Simulation summary

Ca$_{2}$TiWO$_{6}$ (space group P2$_{1}$/c) / r2SCAN+U / bulk modulus: 187 GPa
Nb2Co3Ga (space group P63/mmc) / r2SCAN meta-GGA / bulk modulus: 188 GPa
KNb$_{4}$O$_{5}$F (space group P4/mmm) / r2SCAN meta-GGA / bulk modulus: 161 GPa
CaSnTe$_{2}$ (space group R$\bar{3}$m) / r2SCAN+rVV10 / bulk modulus: 43 GPa
AcBi$_{3}$S$_{6}$ (space group P2$_{1}$/m) / r2SCAN+rVV10 / bulk modulus: 46 GPa
Na2S (space group Pnma) / r2SCAN+rVV10 / bulk modulus: 33 GPa; vs experiment: Na2S (antifluorite, Fm-3m): bulk modulus 49.4 GPa (isothermal, literature value used as model input)
Co$_{4}$Ga$_{3}$Sn (space group R$\bar{3}$m) / r2SCAN meta-GGA / bulk modulus: 165 GPa
ThFe$_{4}$Co (space group P$\bar{6}$m2) / r2SCAN meta-GGA / bulk modulus: 137 GPa
HgNb$_{2}$O$_{6}$ (space group C2/m) / r2SCAN meta-GGA / bulk modulus: 110 GPa
SrYIn (space group Pnma) / r2SCAN meta-GGA / bulk modulus: 36 GPa
Ho$_{5}$Al$_{2}$Bi$_{2}$ (space group Cmce) / r2SCAN+rVV10 / bulk modulus: 65 GPa
Cu$_{3}$GeTe$_{4}$ (space group I$\bar{4}$2m) / r2SCAN+rVV10 / bulk modulus: 61 GPa
Ru$_{7}$Rh (space group P$\bar{6}$m2) / r2SCAN meta-GGA / bulk modulus: 334 GPa
ScHfSi$_{2}$ (space group P2$_{1}$/m) / r2SCAN meta-GGA / bulk modulus: 132 GPa
FeB-type ThSi / r2SCAN meta-GGA / bulk modulus: 99 GPa
DyTi$_{2}$Ga$_{4}$ (space group I4/mmm) / r2SCAN meta-GGA / bulk modulus: 103 GPa
MgCoGe (space group P4/nmm) / r2SCAN+rVV10 / bulk modulus: 95 GPa
Rh$_{7}$In (space group Fm$\bar{3}$m) / r2SCAN meta-GGA / bulk modulus: 248 GPa
Al$_{2}$S$_{3}$ (space group R$\bar{3}$c) / r2SCAN meta-GGA / bulk modulus: 106 GPa
BaSrF$_{4}$ (space group I4$_{1}$/amd) / r2SCAN meta-GGA / bulk modulus: 67 GPa
Fe (space group I$\bar{4}$3m) / r2SCAN meta-GGA / bulk modulus: 171 GPa; vs experiment: Fe (α, Im-3m): bulk modulus 168 GPa (300 K)
Lu2Co3Si5 (space group C2/c) / r2SCAN meta-GGA / bulk modulus: 156 GPa
NbFeAl (space group Amm2) / r2SCAN meta-GGA / bulk modulus: 160 GPa
ScCu$_{2}$Si$_{2}$ (space group I4/mmm) / r2SCAN meta-GGA / bulk modulus: 132 GPa